formula, symmetry, system, method, remark, theoretical energy gap [eV], measured
orthorhombic RbYCdN2, P222, ε_biax = -2.4% in the (100) plane, vdW-DF, -, 0.49, -
monoclinic YSc2N3, C2/m, ε_biax = +0.5% in the (001) plane, WC, -, 0.00, -
trigonal Pd2In3, P-3m1, in the Ni2In3 lattice, DFT-PBE, -, 0.00, -
cubic Na2PdI6, Fm-3m, -, DFT-r2SCAN, -, 0.00, -
Na6GaAlF12, R-3m, -, DFT-PBE, -, 5.74, -
orthorhombic Ge2NF, Pmn21, -, HSE06@PBE, -, 1.12, -
tetragonal Zr2HfO6, I4/mmm, at 4.5 GPa, HSE06@PBE, -, 5.46, -
loellingite iron diarsenide, -, -, GW (G0W0 from PBE), -, 0.45, "band gap = 0.2 eV (marcasite/loellingite type, 300 to 550 K, thermal gap, from slope Eg/2kT, resistivity vs temperature)"
Hg2CdTe3, C2, +1.2% biaxial strain in the (001) plane, DFT-PBE, -, 0.74, -
monoclinic RuCo2NiSi8, Cm, -1% uniaxial strain parallel to [001], DFT-PBEsol, -, 0.00, -
rhombohedral barium metatitanate, -, +1.6% biaxial (0001) strain at constant perpendicular cell length, optB86b-vdW+U, doubtful, 2.05, unstrained BaTiO3 (P4mm): band gap = 3.4 eV
monoclinic ordered Hf0.5Ti0.5Cl4, P2, +3% uniaxial strain parallel to [001], DFT-HSE06, -, 3.62, -
wurtzite indium mononitride, P63mc, -, HSEsol, -, 0.52, "band gap = 0.7 eV (300 K, direct)"
monoclinic ordered CdSe0.25Te0.75, Pm, -, DFT (LDA), -, 0.29, -
TiCrO4, Pmn21, +1.5% shear strain between [010] and [001], DFT-PBEsol, -, 0.00, -
Hf3MoN2, Amm2, +3.6% uniaxial strain along [001], DFT-r2SCAN, -, 0.00, -
hexagonal SiC (carborundum), P63/mmc, -, HSE06@PBE, -, 1.41, "SiC (2H, P63mc): band gap = 3.2 eV"
monoclinic Pb4Cd4S7Se, Cm, -1.2% uniaxial strain parallel to [001], DFT (LDA), -, 1.17, -
orthorhombic BiVN2F2, Cmmm, under +2.25% shear between [001] and [100], DFT (LDA), -, 0.00, -
AlB2As2P, P3m1, -, revTPSS, -, 0.00, -
Bi2InSb3Te9, -, ultrathin sheet, HSE06@PBE, -, 0.80, -
tetragonal BaZn2Sn2, P4/nmm, -, PBE+D3(BJ), -, 0.00, -
Pd2Si, P63/mmc, at 16 GPa, rev-vdW-DF2, -, 0.00, "Pd2Si (P-62m) at ambient pressure: band gap = 0 eV (a metal, no gap)"
AlB2-type hafnium diboride, -, -, DFT-PBEsol, -, 0.00, "band gap = 0 eV (a metal, no gap)"